1. GeS5Sc6 (C2/m, no. 12), (010) slab, terminated by Sc2S2 over Sc2GeS: r²SCAN isotropic part of the surface stress tensor (positive for tension) 1.0 N/m
2. orthorhombic B2Mo2Ni, (011) slab, terminated by half a plane of Ni over MoB: r²SCAN isotropic part of the surface stress tensor (positive for tension) 3.9 N/m
3. Ga4LuNi (Cmcm, no. 63), (010) slab, terminated by half a plane of Ga over Ga: r²SCAN isotropic part of the surface stress tensor (positive for tension) 1.6 N/m
4. C8H6Br2CdN4 (Cmcm), (011) surface, ending in 2 H over 4 H: r2SCAN+rVV10 isotropic part of the surface stress tensor (positive for tension) 0.2 N/m
5. Ti8GaC4 (I4/m), (110) surface, ending in half a plane of Ga over Ti: r²SCAN isotropic part of the surface stress tensor (positive for tension) 2.1 N/m
6. BaSi2Zn2 (I4/mmm, no. 139), (101) slab, terminated by half a plane of Ba over Zn: r²SCAN isotropic part of the surface stress tensor (positive for tension) 1.4 N/m
7. MgSn3Te4 (P4/mmm, no. 123), (001) slab, terminated by half a plane of SnTe over Sn: r2SCAN+rVV10 isotropic part of the surface stress tensor (positive for tension) 0.4 N/m
8. Nb21S8 (I4/m, no. 87), (310) slab, terminated by Nb over Nb and Nb: r²SCAN isotropic part of the surface stress tensor (positive for tension) 1.4 N/m
9. La2Ti2O7 (P21), (001) surface, ending in O over O, La, O, O and La: r²SCAN isotropic part of the surface stress tensor (positive for tension) 0.2 N/m
10. CuGeTm (P6_3/mmc, no. 194), (0001) slab, terminated by half a plane of Tm over CuGe: r²SCAN isotropic part of the surface stress tensor (positive for tension) -0.1 N/m
11. BPS4 (I222, no. 23), (001) slab, terminated by 2 S over BP: r2SCAN+rVV10 isotropic part of the surface stress tensor (positive for tension) 0.1 N/m
12. SeTe2Zn3 (Cc, no. 9), (010) slab, terminated by Zn2TeSe over Zn: r2SCAN+rVV10 isotropic part of the surface stress tensor (positive for tension) 0.2 N/m